Simulation summary

- Y2AgS [R-3m]: r²SCAN density 5.55 g/cm³, energy above competing phases 90 meV/atom, cohesive energy 4.72 eV/atom, states at Fermi level 0.61 per eV per atom
- Pr3InO [Pm-3m]: r²SCAN density 7.27 g/cm³, energy above competing phases -78 meV/atom, states at Fermi level 0.46 per eV per atom